Calculated properties

According to DFT-r2SCAN, K4CaNp3O12 [Im-3m] has a mean phonon frequency (K) of 119 cm-1, a mean phonon frequency (Ca) of 225 cm-1, a mean phonon frequency (Np) of 174 cm-1 and a mean phonon frequency (O) of 341 cm-1.